Calculations on the ligand transfer F* + Ga(CH3)3 → CH3* + GaF(CH3)2, which hands CH3 to a top Al atom (originally bonded to 2 O and 2 F) on fluorinated α-phase Al₂O₃(0001) with 10.2 F per square nanometre (periodic surface cell, 1.37 nm² in area) with ωB97M-V//r2SCAN+rVV10 (remark: not checked against measurements; a ligand has nearly transferred in the adsorbed state; the starting site has a lower form) yield an energy of adsorption before the reaction step (negative if bound) of -1.00 eV.
Calculations on an atom of iodine bound to the silicon-terminated (101̄2) face of TaSi₂ already covered with 3.9 N(CH₃)₂ units per square nanometer (slab area 1.53 × 10⁻¹⁴ cm² per cell) with RPBE//rev-vdW-DF2 (remark: the same calculation in rev-vdW-DF2 missed its lab check on clean surfaces) yield an E_ads (negative if bound) of -1.60 eV.
With LAK on r2SCAN geometries, we obtain for an O atom (bonded to 1 In and 2 Ga; 2.75 Å from the defect) at an O vacancy (charge 0; the missing O was bonded to 1 In and 2 Ga; nearest metals Ga at 1.5 Å, In at 1.5 Å, Ga at 2.5 Å, Ga at 3.3 Å and In at 3.4 Å) in amorphous ternary oxide containing indium and gallium in a mole ratio of 1 to 2 (remark: such values missed their lab check; a learned potential made the glass) a ¹⁷O QCC (C_Q) of 4.64 MHz.
With DD-PBE0 on HSE06 geometries, we obtain for an O vacancy next to Sc incorporated on the Zr sublattice in monoclinic zirconia [#14] (charge 0, spin 1/2, on the O site with 3 Zr at a mean 2.09 Å, about C1 symmetry, nucleus: Zr with 6 O at 2.04 to 2.26 Å, 3.45 Å from the atom with the most spin) a Voronoi spin population of the atom of 0.231 electrons.
With TASK, we obtain for O vacancy decorated with 2 H atoms near the amorphous HfO₂/amorphous InGaZnO₄ interface (in the amorphous InGaZnO₄, 2.0 Å away from interface 2) (remark: one site in one model; the glass itself may hold the carrier; the passivant doesn't stay bonded at the defect; the same calculation in HSE06 missed its lab check) an Et − Ev (+4/+2), a-InGaZnO₄ of 1.84 eV.
With CCSD(T)//ωB97X-D3(BJ), we obtain for the gas-phase ion-pair formation e⁻ + ScEt2(OH) → ScEt(OH)⁺ + C2H5⁻ + e⁻ (remark: not checked against measurements) a thermochemical threshold at 0 K of 8.80 eV.
With HSE06 + one-dimensional multiphonon theory, we obtain for P on N's site next to a vacancy of N in wurtzite GaN [P63mc] (net spin 1 μB at charge +2 and 0 μB at charge +1) (remark: one charge is never the lowest (negative U); other routes probably dominate; such values missed their lab check badly, and real capture can be far faster) a direct nonradiative multiphonon electron capture cross section at room temperature, initial charge state +2 of 6.3e-24 cm², a direct nonradiative multiphonon electron capture cross section at T = 450 K, initial charge state +2 of 4e-22 cm², an electron capture coefficient Cn at room temperature by direct multiphonon capture, initial charge state +2 of 1.6e-16 cm³/s and an apparent activation energy for thermally activated electron capture, from σn(T) near 300 K, capture at charge +2 of 0.24 eV.
Calculations on the reaction O-Si(OEt)3* + NH2 → O-Si(OEt)2(OCHMe)* + NH3 (hydrogen abstraction by a radical; following O-H* + Si(OEt)4 → O-Si(OEt)3* + EtOH; the grafted Si is bonded to one O of the surface) on (101)-oriented alpha-cristobalite SiO₂ with a silanol number of 4.9 OH/nm2 (all single silanols) (simulation box cross-sectional area: 1.63 nm2) with RPBE//r2SCAN+rVV10 (remark: not checked against measurements; no other adsorption site was searched) yield an energy change on reactant adsorption (adsorbed minus separated) of -0.16 eV.
Calculations on a single Rh impurity atom in glassy SiO₂ with 1 OH group to 6 Si (q = +1, EF = Eg/2 above the VBM, average of the lowest-energy sites of all cells) with PBEsol on r2SCAN geometries (remark: not checked against measurements; the glass is a bond-switching model) yield an incorporation energy with respect to bulk Rh of 4.31 eV and an E_sol vs. isolated Rh atom of -2.36 eV.
With HSE06, we obtain for extra O atom at an interstitial site near the amorphous HfO₂/amorphous InGa₃Zn₂O₈ interface (1.1 Å into the amorphous InGa3Zn2O8 from interface 1, bonded to 1 Hf + 1 O at charge +2, bonded to 1 Ga + 1 Hf + 1 In at charge -2, Fermi level at the VBM of amorphous InGa3Zn2O8, against O2 molecules) (remark: one site in one model; includes a wider rearrangement of the stack; not converged with the cell's size; not checked against measurements) an E_f (q = -1) of 3.22 eV and an E_f (q = -2) of 4.37 eV.
Calculations on palladium in place of an zirconium atom in amorphous ZrB₂ (averaged over sites) with r2SCAN (remark: not checked against measurements; a learned potential made the glass) yield a substitutional formation energy referenced to bulk Pd and bulk Zr of 1.82 eV.
Calculations on an N atom (bonded to 2 C and Ta; one of 2 alike) of intact adsorbed Ta(NMe2)5 on bare (110)-oriented tungsten surface (adsorption density 0.88 nm⁻²) with PBEsol ΔSCF on r2SCAN+rVV10 geometries (remark: its lab check passed, but had no case like this; partly dissociated, with a bond stretched by over 18%; at best metastable, as a reacted form is lower; the hole is probably overscreened in this small cell; a charge-transfer final state, so the main line may lie higher) yield a N 1s core-level binding energy relative to EF (calibrated against one experimental peak) of 398.20 eV.